Simulation summary

1. Ga6N2P3As (P3m1), +3% biaxial strain in the (0001) plane, other dimensions held: PBEsol lowest optical phonon at the zone centre (negative if imaginary) 44.57 cm⁻¹